{"formula": "Zr2CN", "sg": "P4/mmm", "xc": "r²SCAN", "remark": "without LO-TO splitting", "highest Γ-point phonon frequency [cm⁻¹]": 512}
{"formula": "ZrO(SO4)", "sg": "Pnma", "xc": "r²SCAN", "remark": "has imaginary modes; without LO-TO splitting", "highest Γ-point phonon frequency [cm⁻¹]": 1261}